Relaxed structures from a DFT study of the reaction O-Zr(C5H5)(NMe2)2* + OH → O-Zr(C5H5)(NMe2)(OH)* + NMe2 (ligand's substitution by a radical; following O-H* + ZrCp(NMe2)3 → O-Zr(C5H5)(NMe2)2* + HNMe2; the grafted Zr is bonded to one O of the surface) on α-cristobalite SiO2(101) with 4.9 single silanols per nm²

They can include metastable forms and reference structures, such as a clean host or a free molecule. Learned potentials proposed many of the starting structures, and made any amorphous part.

A slab (C9H33N2O65Si32Zr, net moment 1 μB), relaxed in r2SCAN+rVV10 with the first 40 atoms held:
142
Lattice="12.8567 0 0 -2.0524 12.6918 0 0 0 25" pbc="T T F"
H 7.08 2.814 6
H 3.353 5.987 6
H -0.375 9.16 6
H 8.755 12.333 6
H 1.73 0.184 6.474
H 10.859 3.357 6.474
H 7.132 6.53 6.474
H 3.405 9.703 6.474
O 5.86 1.102 7.332
O 2.133 4.275 7.332
O 11.262 7.448 7.332
O 7.535 10.621 7.332
Si 6.589 2.542 7.355
Si 2.862 5.715 7.355
Si -0.866 8.888 7.355
Si 8.264 12.061 7.355
Si 2.254 0.295 7.843
O 9.267 0.518 7.774
Si 11.383 3.467 7.843
O 5.539 3.691 7.774
Si 7.656 6.64 7.843
O 1.812 6.864 7.774
Si 3.929 9.813 7.843
O 10.941 10.037 7.774
O 0 2.816 7.898
O 9.129 5.989 7.898
O 5.402 9.162 7.898
O 1.675 12.335 7.898
Si 5.232 0.017 8.345
O 2.383 1.84 8.29
Si 1.505 3.19 8.345
O 11.512 5.013 8.29
Si 10.634 6.363 8.345
O 7.785 8.186 8.29
Si 6.907 9.536 8.345
O 4.058 11.358 8.29
O 7.806 2.577 8.414
O 4.078 5.75 8.414
O 0.351 8.923 8.414
O 9.481 12.096 8.414
Si 9.104 1.72 8.848
Si 5.381 4.895 8.848
Si 10.774 11.239 8.85
O 10.409 2.672 8.865
O 6.681 5.852 8.862
Si 1.649 8.062 8.852
O 2.951 9.019 8.864
O -0.773 12.186 8.867
O 1.545 3.803 9.835
O 10.696 7.012 9.817
O 6.947 10.188 9.818
O 5.22 0.617 9.851
O 8.892 1.155 10.345
O 5.221 4.326 10.348
O 1.462 7.453 10.338
O 10.508 10.688 10.345
O 9.305 5.277 11.195
O 5.489 8.513 11.198
Si 4.629 0.391 11.344
O 0.182 2.082 11.28
Si 0.935 3.519 11.298
Si 10.05 6.712 11.256
Si 6.293 9.917 11.261
O 1.782 11.674 11.372
O -0.126 4.696 11.638
O 8.994 7.879 11.606
O 5.289 11.115 11.642
O 3.644 1.61 11.739
Si 9.441 1.329 11.856
Si 5.74 4.556 11.864
Si 1.965 7.644 11.865
O -0.321 10.14 11.911
Si 11.068 10.793 11.857
O 10.91 0.679 11.988
O 7.209 3.925 12.092
O 3.449 7.042 12.08
O 5.878 6.126 12.229
O 9.586 2.885 12.273
Si 8.759 4.268 12.345
Si 4.982 7.465 12.328
O 2.07 9.202 12.252
O 5.84 0.409 12.42
Si 12.429 1.052 12.377
O 2.097 3.582 12.412
O 11.211 6.729 12.384
O 7.465 9.889 12.378
Si 1.181 10.552 12.383
O -1.651 12.339 12.354
Si 8.768 9.008 12.742
O 8.424 0.561 12.844
Si 3.454 2.792 12.848
O 4.697 3.825 12.839
Si -0.337 5.849 12.752
O 0.942 6.838 12.833
O 10.055 9.986 12.836
Si 5.106 12.248 12.788
O 12.547 1.74 13.845
O 8.974 4.989 13.798
O 5.157 8.169 13.795
O 1.192 11.071 13.882
H -0.482 12.623 14.045
H 9.88 4.954 14.137
O -0.684 5.154 14.189
H 8.681 7.349 14.231
H 6.055 8.153 14.153
O 8.417 8.275 14.157
O 4.939 11.552 14.248
H -0.356 4.254 14.307
H 4.929 10.588 14.252
H 0.344 1.321 14.447
O 3.345 2.256 14.354
H 2.716 1.502 14.553
O 1.75 0.307 14.92
H 3.102 9.326 14.926
H 9.784 11.357 15.345
H 10.299 9.072 15.67
Zr 0.673 11.319 15.807
H 5.251 0.686 15.91
H 0.985 8.063 15.896
C 2.617 9.559 15.86
H -0.981 8.536 16.238
N -1.256 10.64 16.182
C 10.437 11.525 16.213
H 10.722 12.573 16.221
C 1.474 8.903 16.368
C 11.105 9.287 16.381
H 4.634 2.191 16.628
H 3.794 11.265 16.623
C 2.965 10.585 16.749
C 4.721 1.111 16.762
N 3.425 0.506 16.913
H 2.212 2.171 17.06
H 9.837 11.322 17.112
H 10.682 9.16 17.391
C 1.126 9.51 17.597
H 5.312 0.918 17.669
C 2.493 1.298 17.664
C 2.04 10.555 17.835
H 1.593 0.729 17.897
H 0.297 9.236 18.231
H 2.949 1.672 18.588
H 2.06 11.194 18.706

A slab (C9H33N2O65Si32Zr, net moment 1 μB), relaxed in r2SCAN+rVV10 with the first 40 atoms held:
142
Lattice="12.8567 0 0 -2.0524 12.6918 0 0 0 25" pbc="T T F"
H 7.08 2.814 6
H 3.353 5.987 6
H -0.375 9.16 6
H 8.755 12.333 6
H 1.73 0.184 6.474
H 10.859 3.357 6.474
H 7.132 6.53 6.474
H 3.405 9.703 6.474
O 5.86 1.102 7.332
O 2.133 4.275 7.332
O 11.262 7.448 7.332
O 7.535 10.621 7.332
Si 6.589 2.542 7.355
Si 2.862 5.715 7.355
Si -0.866 8.888 7.355
Si 8.264 12.061 7.355
Si 2.254 0.295 7.843
O 9.267 0.518 7.774
Si 11.383 3.467 7.843
O 5.539 3.691 7.774
Si 7.656 6.64 7.843
O 1.812 6.864 7.774
Si 3.929 9.813 7.843
O 10.941 10.037 7.774
O 0 2.816 7.898
O 9.129 5.989 7.898
O 5.402 9.162 7.898
O 1.675 12.335 7.898
Si 5.232 0.017 8.345
O 2.383 1.84 8.29
Si 1.505 3.19 8.345
O 11.512 5.013 8.29
Si 10.634 6.363 8.345
O 7.785 8.186 8.29
Si 6.907 9.536 8.345
O 4.058 11.358 8.29
O 7.806 2.577 8.414
O 4.078 5.75 8.414
O 0.351 8.923 8.414
O 9.481 12.096 8.414
Si 10.778 11.238 8.847
Si 9.114 1.721 8.859
O 10.406 2.686 8.861
Si 5.374 4.89 8.866
O 6.68 5.845 8.862
Si 1.65 8.068 8.85
O 2.955 9.02 8.864
O -0.773 12.188 8.866
O 1.483 3.895 9.778
O 10.672 7.011 9.82
O 6.951 10.168 9.824
O 5.212 0.597 9.855
O 10.549 10.652 10.335
O 9.007 1.167 10.378
O 5.177 4.352 10.38
O 1.442 7.532 10.361
Si 0.876 3.658 11.241
O 9.157 5.367 11.205
Si 9.963 6.769 11.238
O 5.427 8.547 11.231
Si 6.242 9.948 11.247
Si 4.586 0.478 11.345
O 0.173 2.199 11.296
O 8.947 7.987 11.542
O 5.259 11.19 11.536
O 1.707 11.775 11.477
O 3.636 1.744 11.621
O -0.223 4.809 11.563
Si 9.458 1.413 11.923
Si 5.614 4.56 11.933
Si 1.894 7.738 11.899
Si 11.036 10.869 11.86
O 3.364 7.129 12.146
O -0.367 10.212 12.089
O 7.101 3.971 12.17
O -1.676 12.421 12.239
O 10.942 0.887 12.274
O 9.489 2.987 12.29
O 2.093 3.838 12.26
O 5.746 6.141 12.293
O 1.997 9.288 12.349
O 5.811 0.465 12.415
Si 8.644 4.353 12.369
O 11.097 6.781 12.398
Si 4.906 7.513 12.372
O 7.382 9.932 12.401
Si 12.527 1.17 12.454
Si 1.139 10.659 12.499
Si -0.425 5.917 12.719
Si 8.716 9.079 12.711
Si 5.085 12.284 12.724
O 8.401 0.597 12.834
Si 3.269 2.833 12.803
O 0.836 6.925 12.823
O 9.972 10.096 12.824
O 4.598 3.795 12.921
O 8.889 5.097 13.811
O 5.093 8.242 13.829
O 0.094 1.766 13.905
H 1.102 1.936 13.995
O 1.207 11.186 14.026
O 2.691 2.147 14.095
H 9.796 5.032 14.142
H 8.63 7.351 14.13
O 8.463 8.305 14.128
H -1.387 8.616 14.073
H 4.839 10.526 14.062
O 4.945 11.483 14.135
O -0.75 5.204 14.152
H 5.992 8.238 14.181
H -0.311 4.364 14.333
H 0.284 8.553 14.647
H 5.539 0.329 15.022
C -0.75 8.655 14.964
H 3.339 1.345 15.201
H 0.636 0.534 15.549
H 5.496 2.039 15.494
H 9.835 10.046 15.457
H -1.03 7.798 15.59
N -0.964 9.9 15.642
C 5.245 1.019 15.807
H 2.373 8.695 15.887
Zr 0.707 11.52 15.904
N 3.804 0.902 16.06
O -0.867 12.646 16.095
C 10.595 10.009 16.246
H 3.848 10.871 16.373
C 2.155 9.456 16.623
H 5.817 0.783 16.707
H 10.369 9.119 16.845
H 10.528 10.914 16.844
H 3.655 2.833 16.901
C 2.939 10.592 16.885
C 3.403 1.798 17.155
H 2.329 1.724 17.312
C 1.025 9.499 17.478
H 0.258 8.745 17.555
C 2.3 11.34 17.908
H 3.923 1.535 18.08
C 1.117 10.667 18.276
H 2.664 12.257 18.339
H 0.412 10.979 19.034

A slab (C9H33N2O65Si32Zr, net moment 1 μB), relaxed in r2SCAN+rVV10 with the first 40 atoms held:
142
Lattice="12.8567 0 0 -2.0524 12.6918 0 0 0 25" pbc="T T F"
H 7.08 2.814 6
H 3.353 5.987 6
H -0.375 9.16 6
H 8.755 12.333 6
H 1.73 0.184 6.474
H 10.859 3.357 6.474
H 7.132 6.53 6.474
H 3.405 9.703 6.474
O 5.86 1.102 7.332
O 2.133 4.275 7.332
O 11.262 7.448 7.332
O 7.535 10.621 7.332
Si 6.589 2.542 7.355
Si 2.862 5.715 7.355
Si -0.866 8.888 7.355
Si 8.264 12.061 7.355
Si 2.254 0.295 7.843
O 9.267 0.518 7.774
Si 11.383 3.467 7.843
O 5.539 3.691 7.774
Si 7.656 6.64 7.843
O 1.812 6.864 7.774
Si 3.929 9.813 7.843
O 10.941 10.037 7.774
O 0 2.816 7.898
O 9.129 5.989 7.898
O 5.402 9.162 7.898
O 1.675 12.335 7.898
Si 5.232 0.017 8.345
O 2.383 1.84 8.29
Si 1.505 3.19 8.345
O 11.512 5.013 8.29
Si 10.634 6.363 8.345
O 7.785 8.186 8.29
Si 6.907 9.536 8.345
O 4.058 11.358 8.29
O 7.806 2.577 8.414
O 4.078 5.75 8.414
O 0.351 8.923 8.414
O 9.481 12.096 8.414
Si 10.778 11.239 8.846
Si 9.114 1.721 8.86
O 10.406 2.686 8.861
Si 5.374 4.89 8.866
O 6.68 5.844 8.862
Si 1.65 8.068 8.851
O 2.955 9.02 8.864
O -0.773 12.189 8.866
O 1.48 3.894 9.778
O 10.673 7.011 9.819
O 6.952 10.166 9.825
O 5.212 0.596 9.855
O 10.551 10.651 10.334
O 9.008 1.169 10.379
O 5.174 4.352 10.38
O 1.442 7.535 10.363
Si 0.874 3.66 11.243
O 9.156 5.366 11.2
Si 9.96 6.769 11.234
O 5.422 8.547 11.229
Si 6.24 9.947 11.247
Si 4.583 0.477 11.344
O 0.17 2.2 11.301
O 8.942 7.986 11.534
O 5.259 11.191 11.533
O 1.699 11.777 11.473
O 3.636 1.746 11.618
O -0.223 4.813 11.566
Si 9.455 1.415 11.925
Si 5.611 4.561 11.932
Si 1.891 7.744 11.902
Si 11.032 10.866 11.86
O -0.371 10.213 12.097
O 7.099 3.973 12.168
O 3.36 7.132 12.152
O -1.685 12.418 12.243
O 10.938 0.89 12.282
O 9.485 2.989 12.293
O 2.092 3.838 12.261
O 5.741 6.141 12.292
O 5.807 0.46 12.416
Si 8.641 4.356 12.366
O 11.091 6.783 12.396
Si 4.903 7.514 12.373
O 1.996 9.294 12.35
O 7.377 9.928 12.403
Si 12.524 1.17 12.458
Si 1.137 10.664 12.503
Si -0.428 5.922 12.72
Si 8.711 9.072 12.71
Si 5.083 12.282 12.723
O 8.396 0.599 12.834
Si 3.268 2.832 12.802
O 0.83 6.934 12.824
O 9.965 10.092 12.819
O 4.597 3.795 12.921
O 8.883 5.106 13.806
O 5.095 8.244 13.829
O 0.096 1.763 13.909
H 1.105 1.932 13.996
O 1.209 11.2 14.026
O 2.691 2.143 14.092
H 9.79 5.043 14.139
H 8.607 7.325 14.101
O 8.459 8.282 14.118
H 11.432 8.594 14.058
H 4.839 10.521 14.06
O 4.949 11.478 14.133
O -0.756 5.213 14.154
H 5.996 8.24 14.177
H -0.309 4.38 14.345
H 0.229 8.537 14.691
H 5.54 0.294 15.021
C -0.813 8.683 14.962
H 3.357 1.353 15.197
H 10.022 10.943 15.375
H 5.535 2.006 15.487
H 0.636 0.577 15.577
H -1.137 7.879 15.636
N -1.022 9.97 15.555
C 5.262 0.993 15.803
H 2.245 8.671 15.941
Zr 0.688 11.545 15.9
H 9.887 9.292 16.017
C 10.495 10.197 16.024
N 3.818 0.907 16.057
O -0.869 12.687 16.122
H 3.797 10.796 16.41
H 5.828 0.747 16.705
C 2.049 9.45 16.664
H 3.704 2.844 16.889
C 2.873 10.559 16.918
H 10.525 10.651 17.018
C 3.435 1.815 17.149
H 2.361 1.759 17.308
C 0.912 9.549 17.506
H 0.111 8.831 17.58
C 2.253 11.345 17.922
H 3.952 1.547 18.073
C 1.042 10.721 18.29
H 2.647 12.255 18.344
H 0.342 11.073 19.034

A slab (C7H27NO65Si32Zr), relaxed in r2SCAN+rVV10 with the first 40 atoms held:
133
Lattice="12.8567 0 0 -2.0524 12.6918 0 0 0 25" pbc="T T F"
H 7.08 2.814 6
H 3.353 5.987 6
H -0.375 9.16 6
H 8.755 12.333 6
H 1.73 0.184 6.474
H 10.859 3.357 6.474
H 7.132 6.53 6.474
H 3.405 9.703 6.474
O 5.86 1.102 7.332
O 2.133 4.275 7.332
O 11.262 7.448 7.332
O 7.535 10.621 7.332
Si 6.589 2.542 7.355
Si 2.862 5.715 7.355
Si -0.866 8.888 7.355
Si 8.264 12.061 7.355
Si 2.254 0.295 7.843
O 9.267 0.518 7.774
Si 11.383 3.467 7.843
O 5.539 3.691 7.774
Si 7.656 6.64 7.843
O 1.812 6.864 7.774
Si 3.929 9.813 7.843
O 10.941 10.037 7.774
O 0 2.816 7.898
O 9.129 5.989 7.898
O 5.402 9.162 7.898
O 1.675 12.335 7.898
Si 5.232 0.017 8.345
O 2.383 1.84 8.29
Si 1.505 3.19 8.345
O 11.512 5.013 8.29
Si 10.634 6.363 8.345
O 7.785 8.186 8.29
Si 6.907 9.536 8.345
O 4.058 11.358 8.29
O 7.806 2.577 8.414
O 4.078 5.75 8.414
O 0.351 8.923 8.414
O 9.481 12.096 8.414
Si 10.773 11.237 8.847
Si 9.109 1.72 8.851
O 10.408 2.679 8.862
Si 5.378 4.891 8.85
O 6.68 5.848 8.863
Si 1.651 8.064 8.852
O 2.952 9.021 8.864
O -0.775 12.185 8.867
O 5.242 0.643 9.837
O 1.534 3.829 9.823
O 10.683 7.012 9.818
O 6.906 10.182 9.827
O 5.197 4.299 10.342
O 1.474 7.469 10.346
O 10.499 10.658 10.328
O 8.959 1.149 10.355
O 0.155 2.111 11.248
O 9.242 5.319 11.198
Si 4.607 0.392 11.301
Si 0.897 3.552 11.273
Si 10.018 6.738 11.254
O 5.5 8.511 11.265
Si 6.283 9.928 11.292
O 1.764 11.671 11.264
O -0.149 4.734 11.626
O 8.986 7.926 11.601
O 3.604 1.6 11.683
O 5.272 11.118 11.699
Si 11.064 10.803 11.834
Si 9.453 1.364 11.884
Si 5.705 4.513 11.864
Si 1.958 7.672 11.879
O -0.329 10.139 11.898
O 10.921 0.744 12.145
O 7.18 3.898 12.091
O 3.432 7.066 12.128
O 5.828 6.081 12.22
O 9.577 2.93 12.261
Si 8.719 4.293 12.344
O 2.055 9.235 12.263
Si 1.168 10.589 12.317
O -1.635 12.356 12.258
O 5.782 0.394 12.415
Si 12.482 1.068 12.377
O 2.061 3.599 12.39
O 11.176 6.747 12.385
Si 4.98 7.445 12.374
O 7.476 9.933 12.384
Si -0.363 5.883 12.749
O 8.389 0.611 12.829
Si 3.387 2.762 12.799
O 4.672 3.744 12.839
O 0.913 6.873 12.829
Si 8.773 9.046 12.751
O 10.063 10.021 12.842
Si 5.083 12.284 12.81
O -0.111 1.722 13.85
O 8.919 5.01 13.8
O 1.209 11.209 13.789
O 5.18 8.07 13.862
H 0.818 1.76 14.126
H 9.815 4.959 14.16
O -0.712 5.195 14.186
H 8.683 7.384 14.242
H 6.091 8.21 14.152
O 8.434 8.313 14.166
O 3.032 2.162 14.257
O 4.959 11.738 14.328
H -0.313 4.338 14.37
H 4.347 11.024 14.583
H 3.727 1.706 14.79
H 1.694 8.879 15.154
H 5.591 0.57 15.271
H 3.328 8.24 15.294
H -1.505 12.136 15.279
O 4.716 0.624 15.682
Zr 1.638 11.593 15.675
C 2.576 8.846 15.807
N 3.077 10.192 16.075
C -0.858 11.948 16.124
H -0.859 9.725 16.247
H 5.021 9.604 16.636
C -0.511 10.674 16.633
H 1.839 1.298 16.736
H 2.284 8.336 16.735
C 1.869 0.23 16.893
C 4.177 10.189 17.021
H 4.527 11.207 17.199
C 0.373 10.861 17.726
C 0.575 12.252 17.883
H 3.88 9.748 17.983
H 0.811 10.081 18.33
H 3.27 0.032 18.612

A slab (C7H27NO65Si32Zr), relaxed in r2SCAN+rVV10 with the first 40 atoms held:
133
Lattice="12.8567 0 0 -2.0524 12.6918 0 0 0 25" pbc="T T F"
H 7.08 2.814 6
H 3.353 5.987 6
H -0.375 9.16 6
H 8.755 12.333 6
H 1.73 0.184 6.474
H 10.859 3.357 6.474
H 7.132 6.53 6.474
H 3.405 9.703 6.474
O 5.86 1.102 7.332
O 2.133 4.275 7.332
O 11.262 7.448 7.332
O 7.535 10.621 7.332
Si 6.589 2.542 7.355
Si 2.862 5.715 7.355
Si -0.866 8.888 7.355
Si 8.264 12.061 7.355
Si 2.254 0.295 7.843
O 9.267 0.518 7.774
Si 11.383 3.467 7.843
O 5.539 3.691 7.774
Si 7.656 6.64 7.843
O 1.812 6.864 7.774
Si 3.929 9.813 7.843
O 10.941 10.037 7.774
O 0 2.816 7.898
O 9.129 5.989 7.898
O 5.402 9.162 7.898
O 1.675 12.335 7.898
Si 5.232 0.017 8.345
O 2.383 1.84 8.29
Si 1.505 3.19 8.345
O 11.512 5.013 8.29
Si 10.634 6.363 8.345
O 7.785 8.186 8.29
Si 6.907 9.536 8.345
O 4.058 11.358 8.29
O 7.806 2.577 8.414
O 4.078 5.75 8.414
O 0.351 8.923 8.414
O 9.481 12.096 8.414
Si 9.102 1.721 8.843
Si 5.379 4.892 8.846
O 10.41 2.67 8.866
O 6.681 5.848 8.863
Si 1.652 8.065 8.85
O 2.953 9.022 8.864
Si 10.774 11.237 8.852
O -0.775 12.188 8.866
O 5.255 0.646 9.835
O 1.547 3.791 9.843
O 10.696 6.99 9.831
O 6.921 10.186 9.824
O 8.862 1.16 10.334
O 5.195 4.293 10.331
O 1.486 7.471 10.346
O 10.524 10.671 10.344
O 9.308 5.239 11.199
O 5.555 8.466 11.234
O 1.785 11.659 11.241
Si 4.634 0.376 11.303
O 0.171 2.093 11.314
Si 0.946 3.515 11.311
Si 10.055 6.673 11.271
Si 6.314 9.894 11.287
O 9.007 7.839 11.642
O 3.638 1.579 11.708
O -0.092 4.71 11.659
O 5.283 11.055 11.716
Si 9.438 1.297 11.835
Si 5.741 4.488 11.84
O 10.902 0.632 11.906
Si 2.006 7.679 11.865
O -0.302 10.151 11.925
Si 11.079 10.79 11.86
O 7.213 3.844 12.019
O 3.477 7.058 12.097
O 5.881 6.051 12.21
O 9.608 2.848 12.291
Si 8.746 4.215 12.326
O 2.09 9.238 12.259
Si 1.204 10.595 12.319
O -1.666 12.33 12.346
O 5.812 0.349 12.413
Si 12.406 1.018 12.359
O 2.106 3.557 12.432
O 11.207 6.664 12.411
Si 5.029 7.415 12.353
O 7.515 9.89 12.368
O 8.421 0.538 12.825
Si 3.447 2.734 12.837
O 4.722 3.736 12.83
Si -0.287 5.873 12.764
O 0.973 6.879 12.832
Si 8.797 8.993 12.759
O 10.097 9.952 12.84
Si 5.101 12.227 12.82
O 8.886 4.936 13.789
O 5.219 8.046 13.838
O 1.281 11.232 13.783
O 12.472 1.599 13.875
H 12.213 2.513 14.021
H 6.126 8.193 14.137
H 9.73 4.825 14.238
O -0.541 5.194 14.233
O 8.439 8.29 14.186
O 3.217 2.16 14.32
H 8.677 7.359 14.27
O 4.99 11.694 14.341
H 4.346 11.017 14.637
H 3.978 1.796 14.824
H 0.231 5.081 14.793
H 1.833 8.87 15.06
H 5.818 0.545 15.325
H -1.35 12.561 15.304
H 3.452 8.272 15.418
Zr 1.709 11.739 15.641
O 4.943 0.664 15.721
C 2.634 8.888 15.805
H -0.916 10.037 16.122
N 3.081 10.255 16.052
C -0.732 12.255 16.135
C -0.495 10.928 16.566
H 2.253 8.422 16.726
H 4.975 9.719 16.812
H 2.139 1.5 16.852
C 2.075 0.428 16.96
C 4.091 10.305 17.096
H 4.413 11.333 17.268
C 0.409 10.973 17.659
C 0.723 12.331 17.902
H 3.713 9.895 18.044
H 0.786 10.124 18.209
H 3.461 0.009 18.652

A slab (C7H27NO65Si32Zr), relaxed in r2SCAN+rVV10 with the first 40 atoms held:
133
Lattice="12.8567 0 0 -2.0524 12.6918 0 0 0 25" pbc="T T F"
H 7.08 2.814 6
H 3.353 5.987 6
H -0.375 9.16 6
H 8.755 12.333 6
H 1.73 0.184 6.474
H 10.859 3.357 6.474
H 7.132 6.53 6.474
H 3.405 9.703 6.474
O 5.86 1.102 7.332
O 2.133 4.275 7.332
O 11.262 7.448 7.332
O 7.535 10.621 7.332
Si 6.589 2.542 7.355
Si 2.862 5.715 7.355
Si -0.866 8.888 7.355
Si 8.264 12.061 7.355
Si 2.254 0.295 7.843
O 9.267 0.518 7.774
Si 11.383 3.467 7.843
O 5.539 3.691 7.774
Si 7.656 6.64 7.843
O 1.812 6.864 7.774
Si 3.929 9.813 7.843
O 10.941 10.037 7.774
O 0 2.816 7.898
O 9.129 5.989 7.898
O 5.402 9.162 7.898
O 1.675 12.335 7.898
Si 5.232 0.017 8.345
O 2.383 1.84 8.29
Si 1.505 3.19 8.345
O 11.512 5.013 8.29
Si 10.634 6.363 8.345
O 7.785 8.186 8.29
Si 6.907 9.536 8.345
O 4.058 11.358 8.29
O 7.806 2.577 8.414
O 4.078 5.75 8.414
O 0.351 8.923 8.414
O 9.481 12.096 8.414
Si 9.104 1.72 8.848
Si 10.773 11.237 8.846
O 10.408 2.672 8.865
Si 5.379 4.893 8.854
O 6.682 5.848 8.863
Si 1.65 8.066 8.855
O 2.955 9.018 8.864
O -0.774 12.186 8.867
O 5.237 0.636 9.845
O 1.54 3.818 9.825
O 10.683 7.004 9.824
O 6.97 10.165 9.824
O 8.884 1.15 10.341
O 10.51 10.655 10.329
O 5.205 4.332 10.36
O 1.456 7.51 10.363
O 9.291 5.275 11.213
O 5.522 8.469 11.21
Si 4.632 0.366 11.323
O 0.146 2.125 11.274
Si 0.924 3.544 11.287
Si 10.038 6.71 11.265
Si 6.306 9.886 11.259
O 1.791 11.641 11.266
O -0.115 4.739 11.625
O 8.99 7.884 11.624
O 5.283 11.084 11.588
O 3.629 1.555 11.753
Si 11.057 10.813 11.839
Si 9.429 1.313 11.855
Si 5.708 4.52 11.889
Si 1.944 7.692 11.897
O -0.332 10.153 11.936
O 10.903 0.677 11.983
O 7.191 3.921 12.1
O 3.426 7.088 12.102
O 9.558 2.869 12.282
O 5.81 6.084 12.298
O 2.035 9.24 12.348
Si 1.168 10.61 12.349
O -1.653 12.361 12.276
O 5.82 0.338 12.425
Si 12.43 1.061 12.358
O 2.107 3.6 12.376
Si 8.742 4.258 12.357
O 11.195 6.736 12.397
Si 4.969 7.458 12.356
O 7.459 9.881 12.395
O 8.409 0.524 12.827
Si 3.402 2.742 12.843
Si -0.345 5.865 12.759
Si 8.778 9.02 12.757
O 10.051 10.018 12.838
Si 5.107 12.189 12.761
O 4.693 3.725 12.852
O 0.919 6.873 12.851
O 12.571 1.728 13.827
O 8.96 4.971 13.813
O 5.147 8.192 13.809
O 1.184 11.312 13.793
H 4.888 10.469 14.147
H 9.863 4.92 14.157
O -0.692 5.157 14.186
H 6.043 8.18 14.17
O 8.48 8.307 14.194
O 4.985 11.429 14.191
O 3.043 2.231 14.317
H 8.716 7.373 14.259
H -0.291 4.296 14.352
H 0.152 1.16 14.494
H 0.372 8.484 14.844
H 3.452 1.529 14.869
O -1.363 12.47 15.506
Zr 0.43 11.6 15.594
H 3.438 12.301 15.648
H 10.635 12.11 15.735
C 0.354 9.058 15.76
H 11.039 9.35 16.127
H 5.593 1.283 16.193
H 2.521 9.338 16.19
N 3.672 0.42 16.346
C 5.122 0.312 16.396
C -0.795 9.517 16.436
C 1.491 9.51 16.473
H 3.552 2.342 17.21
H 2.069 1.388 17.308
C 3.158 1.329 17.361
H 3.415 12.671 17.386
C -0.372 10.248 17.575
C 1.043 10.237 17.603
H -1.017 10.735 18.292
H 1.669 10.707 18.347
H 3.444 1.005 18.372

A slab (C7H27NO65Si32Zr), relaxed in r2SCAN+rVV10 with the first 40 atoms held:
133
Lattice="12.8567 0 0 -2.0524 12.6918 0 0 0 25" pbc="T T F"
H 7.08 2.814 6
H 3.353 5.987 6
H -0.375 9.16 6
H 8.755 12.333 6
H 1.73 0.184 6.474
H 10.859 3.357 6.474
H 7.132 6.53 6.474
H 3.405 9.703 6.474
O 5.86 1.102 7.332
O 2.133 4.275 7.332
O 11.262 7.448 7.332
O 7.535 10.621 7.332
Si 6.589 2.542 7.355
Si 2.862 5.715 7.355
Si -0.866 8.888 7.355
Si 8.264 12.061 7.355
Si 2.254 0.295 7.843
O 9.267 0.518 7.774
Si 11.383 3.467 7.843
O 5.539 3.691 7.774
Si 7.656 6.64 7.843
O 1.812 6.864 7.774
Si 3.929 9.813 7.843
O 10.941 10.037 7.774
O 0 2.816 7.898
O 9.129 5.989 7.898
O 5.402 9.162 7.898
O 1.675 12.335 7.898
Si 5.232 0.017 8.345
O 2.383 1.84 8.29
Si 1.505 3.19 8.345
O 11.512 5.013 8.29
Si 10.634 6.363 8.345
O 7.785 8.186 8.29
Si 6.907 9.536 8.345
O 4.058 11.358 8.29
O 7.806 2.577 8.414
O 4.078 5.75 8.414
O 0.351 8.923 8.414
O 9.481 12.096 8.414
Si 9.104 1.72 8.848
Si 10.773 11.237 8.846
O 10.408 2.673 8.865
Si 5.379 4.893 8.854
O 6.681 5.848 8.863
Si 1.649 8.066 8.855
O 2.954 9.018 8.864
O -0.774 12.186 8.867
O 5.239 0.635 9.845
O 1.541 3.82 9.824
O 10.682 7.004 9.824
O 6.97 10.165 9.824
O 8.883 1.151 10.341
O 10.512 10.655 10.33
O 5.205 4.332 10.36
O 1.455 7.51 10.363
O 9.291 5.276 11.214
O 5.521 8.469 11.209
Si 4.633 0.367 11.323
O 0.145 2.127 11.269
Si 0.924 3.546 11.285
Si 10.039 6.71 11.266
Si 6.305 9.887 11.258
O 1.791 11.643 11.271
O -0.115 4.741 11.623
O 8.991 7.885 11.628
O 5.283 11.085 11.589
O 3.631 1.559 11.748
Si 11.059 10.817 11.839
Si 9.429 1.314 11.856
Si 5.707 4.52 11.89
Si 1.944 7.691 11.897
O -0.332 10.156 11.941
O 10.903 0.679 11.982
O 7.191 3.921 12.1
O 3.426 7.088 12.101
O 9.557 2.869 12.283
O 5.81 6.085 12.297
O 2.035 9.239 12.347
O -1.652 12.365 12.274
O 5.82 0.34 12.425
Si 12.43 1.065 12.355
O 2.106 3.6 12.375
Si 8.741 4.259 12.357
O 11.196 6.735 12.397
Si 4.969 7.458 12.354
O 7.458 9.881 12.395
Si 1.169 10.609 12.353
O 8.409 0.523 12.828
Si 3.402 2.742 12.841
Si -0.344 5.865 12.76
Si 8.779 9.024 12.757
O 10.05 10.024 12.838
Si 5.107 12.19 12.762
O 4.693 3.726 12.853
O 0.92 6.873 12.854
O 12.573 1.737 13.821
O 8.959 4.972 13.813
O 5.146 8.193 13.808
O 1.187 11.305 13.8
H 4.881 10.47 14.144
H 9.862 4.921 14.158
O -0.688 5.152 14.185
H 6.043 8.184 14.166
O 8.486 8.315 14.198
O 4.985 11.428 14.191
O 3.04 2.223 14.312
H -0.298 4.283 14.34
H 8.719 7.381 14.263
H 0.149 1.168 14.492
H 3.467 1.537 14.872
H 0.551 8.48 14.907
O -1.361 12.476 15.495
Zr 0.437 11.617 15.599
H 10.641 12.095 15.707
H 3.433 12.255 15.688
C 0.453 9.072 15.806
H 11.109 9.282 16.031
H 5.636 1.234 16.223
N 3.682 0.44 16.345
C 5.127 0.283 16.426
H 2.575 9.445 16.368
C -0.754 9.497 16.399
C 1.524 9.582 16.579
H 3.618 2.363 17.209
C 3.177 1.368 17.347
H 2.094 1.472 17.261
H 3.388 12.638 17.424
C -0.432 10.264 17.548
C 0.977 10.311 17.665
H -1.139 10.741 18.211
H 3.419 1.033 18.366
H 1.536 10.821 18.435
